First-principles data

[DFT (PBEsol)] TlCrOsO6 [P312]: shear modulus (Hill average) = 27.95 GPa, Young's modulus (Hill average) = 69.82 GPa, elastic constant C11 = 168.3 GPa, elastic constant C12 = 76.53 GPa, elastic constant C13 = 17.87 GPa, elastic constant C33 = 28.11 GPa